Compound, Symmetry, Case, Functional, Remark, Result
perovskite cell of 8 BaZrO3 units with co-substitution of 1 Zr by Zn and 2 Ba by La, -, "lowest arrangement found, stress-free, space group P1, pseudocubic axes a ≤ b ≤ c", r2SCAN+rVV10, "not checked against measurements; the cell is polar, so this may be a frozen ferroelectric's response; includes local shifts around the defects", ionic polarization from formal charges 6.4 μC/cm²
free-standing rhombohedral (R3) HfO2(111) slab with 5 cation layers, -, "indexed on a 5.1 × 5.1 × 5.1 Å cell, with 1 HF taken up on each face per 44 Å² cell, faces named by its polarization as cut", PBEsol on r2SCAN+rVV10 geometries, not checked against measurements, energy of the crystal that it was cut from relative to the bulk monoclinic (P21/c) phase 192.5 meV per cation
cubic BN (F-43m) containing 1.3×10²¹ cm⁻³ substitutional O on N sites (1.56% site fraction), -, "periodic array of neutral dopants, at the undoped r2SCAN lattice, no spin-orbit coupling", HSE06 on r2SCAN geometries, this method missed its lab check, calculated change in the band gap on doping (between the host-like band edges) -0.100 eV
unsupported (001) nanosheet comprising 6 cationic layers of orthorhombic Pca21-ZrO2, -, "polar axis c, with 2 NH3 taken up on each face per 27 Å² cell, faces named by its polarization as cut", one-shot HSE06 on r2SCAN+rVV10 orbitals and geometries, "not checked against measurements; the lowest empty level may be a vacuum state; the film left that phase as it relaxed, and what it became depends on the search; sensitive to the arrangement of H; the k-mesh can miss a band edge", electron affinity (polarization's negative face) 0.56 eV; calculated band gap (counting any surface states) 4.56 eV
"a-Si2N2O with coverages of 1.7 nm⁻² for NH2, 3.4 nm⁻² for OH and 3.4 nm⁻² for NH", -, "etch step (*N)(*O)2SiF + HF(g) + HF(g) → (*N)(*O)SiF2 + *OH + HF(g) (HF breaking the Si-O back bond, with a second HF as the proton's relay), at the Si that starts bonded to F at 1.59, O at 1.62, O at 1.62 and N at 1.70 Å, whose 1.62 Å bond breaks, 1.18 nm² cell", transition-state theory on RPBE//r2SCAN+rVV10, "r2SCAN+rVV10 missed its lab check on barriers; its edge-sharing tetrahedra may be unusually reactive; one patch of a glass that a learned potential made; one site of one small amorphous model; the surface is metastable, as it has a lower form", "log10 of the rate constant of crossing the barrier in s⁻¹ (from the adsorbed state, 25 °C) -13.8; log10 of the rate constant of crossing the barrier in s⁻¹ (from the adsorbed state, 250 °C) -2.7; log10 of the rate constant of crossing the barrier in s⁻¹ (from the adsorbed state, 600 °C) 3.2"
pristine GaN (10-10) facet, -, "surface Ga atom (bonded to 3 N, and to N of the adsorbate; 0.1 Å below the adsorbate-free surface's top heavy atom) beside intact adsorbed HNMe2, coverage 1.01 per nm²", PBEsol ΔSCF on r2SCAN+rVV10 geometries, "its lab check passed, but had no case like this; its calibration, in a metal, may not carry over", "core-level Ga 2p3/2 binding energy (from the vacuum level of the adsorbate-free surface, calibrated to one measured line) 1121.70 eV"
"TiO2:Zn,Ta (α-PbO2 type, 1 Zn_Ti + 2 Ta_Ti per 16 f.u.)", -, "lowest arrangement found, stress-free, space group C2", HSE06 on r2SCAN+rVV10 geometries, not checked against measurements; the α-PbO2-type cell's phonons weren't tested, calculated band gap 4.30 eV
"α-quartz SiO2(0001) with 9.7 geminal silanols per nm², then OH replaced by Cl at 9.7 per nm²", -, "recoil ejection of OSiCl3 from the surface, kick along the outward normal to the group OSiCl3 as a whole, which has 1 O-Si bond to the surface and whose O lies 2.95 Å below the highest atom, 1.44 nm² cell at 0 K, one trajectory after a recoil of 21.11 eV", r2SCAN molecular dynamics, -, rise of the OSiCl3 (at 9.9 fs) 0.510 Å; rise of the OSiCl3 (at 20.25 fs) 1.00 Å; rise of the OSiCl3 (at 32.58 fs) 1.54 Å; rise of the OSiCl3 (at 45.79 fs) 2.04 Å; rise of the OSiCl3 (at 63.01 fs) 2.52 Å; rise of the OSiCl3 (at 82.93 fs) 3.11 Å
cubic yttria, Ia-3, "Al substitutional on Y (AlY), on the Y site with 6 O neighbours at a mean 2.28 Å, net spin 1 μB at charge +1 and 0 μB at charge 0", DFT-HSE06, such energies were too low in their lab check, vertical emission energy if radiative (electron capture at charge +1) 3.52 eV
interstitial oxygen in low-density amorphous InGaZnO4 (4.75 g/cm³), -, "at a site where it rests at charge 0 as a peroxide ion, with O bonded to Zn at 1.92 Å, In at 2.20 Å, and O bonded to In at 2.14 Å, In at 2.31 Å", DFT-r2SCAN, "a learned potential made the glass; not checked against measurements, and a related check on crystals missed; one site in one model; includes a lasting rearrangement of the glass", transition level above valence band (0/-2) 0.81 eV
amorphous In-Ga-Zn-O (In:Ga:Zn = 1:2:1), -, "O atom (neighbours Ga at 2.00 Å (which has 6 O), Zn at 2.02 Å (4 O), In at 2.19 Å (6 O), In at 2.19 Å (5 O)), defect-free, quenched sample 8, 1 eV broadening, energy scale calibrated to ZnO's measured peak", r2SCAN with half a core hole, such values missed their lab check; a learned potential made the glass, onset of the O K-edge absorption (where the cross-section reaches 0.25 Mb) 532.00 eV; centroid of the O K-edge absorption (over 528 to 548 eV) 538.69 eV; peak energy of the O K-edge absorption (1st of 4 peaks) 535.3 eV; peak energy of the O K-edge absorption (2nd of 4 peaks) 538.2 eV; peak energy of the O K-edge absorption (3rd of 4 peaks) 540.1 eV; peak energy of the O K-edge absorption (4th of 4 peaks) 545.7 eV
amorphous oxide of In and Zn in the atomic ratio 2:1, -, "O atom (bonded to 3 In and 1 Zn; 3.42 Å from the defect) at an O vacancy (charge 0; the missing O was bonded to 4 In; nearest metals In at 1.4 Å, In at 2.0 Å, In at 2.4 Å, In at 2.8 Å and Zn at 3.7 Å)", HSE06 on r2SCAN geometries, such values missed their lab check; a learned potential made the glass, quadrupole coupling C_Q of ¹⁷O -2.47 MHz
one Pb atom on free-standing monolayer 1H-WSe2 with a vacancy of one W and all its six Se neighbours, -, -, r2SCAN+rVV10, "not checked against measurements; the empty opening is metastable; the atom falls into the opening, which then holds it; leaving the opening costs more", barrier to pass through the sheet from where it lands 0.00 eV
orthorhombic IrSi (iridium monosilicide), Pnma, "MnP-type structure, axes b < a < c, in tension along [001], other stresses relaxed", DFT-r2SCAN, -, true tensile stress (at 1% tensile strain) 2.15 GPa; true tensile stress (at 2.5% tensile strain) 5.48 GPa; true tensile stress (at 5% tensile strain) 10.5 GPa; true tensile stress (at 7.5% tensile strain) 15.3 GPa; true tensile stress (at 10% tensile strain) 19.3 GPa; true tensile stress (at 12.5% tensile strain) 22.8 GPa
Ru interstitial in a-As2Se3, -, "charge +3, mean over cells' lowest sites", DFT-r2SCAN, this method missed its lab check; a learned potential made the glass; charge or spin leaves the guest in some cells; the guest binds to a flaw of the glass in some cells, distance from Ru to its nearest atom 2.42 Å
polar orthorhombic (Pca21) Hf0.5Zr0.5O2 with N on 1.56% of the anion sites and F on 1.56% of the anion sites, -, "stress-free, one quasi-random Hf16Zr16O62NF cell, uniform polarization reversal with the polar and spacer layers swapping roles", DFT-r2SCAN, not checked against measurements; another path to the same state is lower, switching barrier 81.2 meV per formula unit
Pmc21 MgZnO2 doped with 2.6×10^21 cm^-3 Hf on Mg sites (12.5% substitution), -, "ordered alloy, periodic array of neutral dopants, at the undoped r2SCAN lattice, site symmetry m, no spin-orbit coupling", DFT-r2SCAN, not checked against measurements; the host is distorted throughout the cell, shift of the valence band edge on doping (aligned at the host's cores) -0.195 eV; spectral weight kept by the valence band edge 74 %; share of the valence band edge on Hf 0.3 %
Be-Ge co-doped wurtzite GaN with 16.7% Be and 16.7% Ge on the cation sites, -, "stress-free, one quasi-random Ga32Be8Ge8N48 cell, lowest unconstrained path found for polarization reversal in 48 formula units", HSE06 on r2SCAN+rVV10 geometries, -, calculated band gap (at the transition state) 3.12 eV
gaseous TeI4, -, name: tellurium tetraiodide, binary-encounter-Bethe (BEB) theory on Hartree-Fock orbitals with an ωB97M-V threshold, this method missed its lab check, peak total electron-impact ionization cross section 25.5 Å²
amorphous In-Zn oxide (In:Zn = 5:1), -, "O atom (bonded to 3 In and 1 Zn; 3.01 Å from the defect) at an O vacancy (charge +2; the missing O was bonded to 2 In and 1 Zn; nearest metals Zn at 2.3 Å, In at 2.5 Å, In at 2.9 Å, Zn at 3.2 Å and In at 3.2 Å)", LAK on r2SCAN geometries, such values missed their lab check; a learned potential made the glass, quadrupole coupling C_Q of ¹⁷O 1.44 MHz
wurtzite zinc(II) oxide, P63mc, "Ir substitutional on Zn (IrZn), charge +1, spin 1, about Cs symmetry, nucleus: O with 3 Zn at 1.96 to 2.04 Å and 1 Ir at 2.01 Å, 2.01 Å from the atom with the most spin, mean of 2 alike", r2SCAN on HSE06 geometries, "the sign means little, as η is near 1", quadrupole coupling eQVzz/h of ¹⁷O -3.24 MHz
S diffusion along the Rh(111)/Si-terminated 3C-SiC(111) coincidence interface, -, "matched at 4:3 surface cells, rotated by 30°, SiC strained by 0.7% and 0.7%", DFT-r2SCAN, this method missed its lab check; an idealized interface, migration barrier of the pair of substitutional S and a vacancy on Rh sites (along [-101]) 0.98 eV; migration barrier of the pair of substitutional S and a vacancy on Rh sites (along [1-21]) 0.98 eV; migration barrier of the S interstitial or interstitialcy (along [-101]) 1.36 eV; migration barrier of the S interstitial or interstitialcy (along [1-21]) 1.36 eV
antiparallel bilayer of WGe2N4 sliding from AbBcBbA BaAcAaB to AbBcBbA CbBaBbC stacking, -, "sites lettered from the bottom, anions in capitals", rev-vdW-DF2, not checked against measurements; this method probably binds layers somewhat too strongly, interlayer binding energy (in AbBcBbA BaAcAaB stacking) 24.06 meV/Å²; sliding barrier (out of AbBcBbA BaAcAaB stacking) 41.09 meV per unit cell; sliding barrier per area (out of AbBcBbA BaAcAaB stacking) 5.229 meV/Å²; sliding barrier (out of AbBcBbA CbBaBbC stacking) 1.36 meV per unit cell
anatase TiO2(001) hydroxylated to 4.7 terminal OH groups/nm², -, "Ti atom (in C6H15O3Ti; bonded to 3 O, and to 2 O of the surface) of the adsorbed product of the step O-H* + Ti(OEt)4 → O-Ti(OEt)3* + EtOH, coverage 0.78 per nm²", r2SCAN+rVV10, the real surface's full reconstruction is left out; the product may have lower forms, shortest bond length Ti-O 1.78 Å; longest bond length Ti-O 1.98 Å; shortest bond length Ti-O (to the surface) 1.84 Å; longest bond length Ti-O (to the surface) 2.11 Å; height above the adsorbate-free surface's top heavy atom 0.9 Å